crystal	system	method	remark	long-range migration barrier from the deepest site (charge +1) [eV]
hydrogen interstitial (H_i) in a-In-Hf-Zn-O with In:Hf:Zn = 3:1:2	145-atom sample no. 6	HSE06 (relaxed in HSE06)	a learned potential made the glass; the activation energy is too high, to judge by measurements on In-Ga-Zn oxides; corrected for the glass's own relaxation	1.70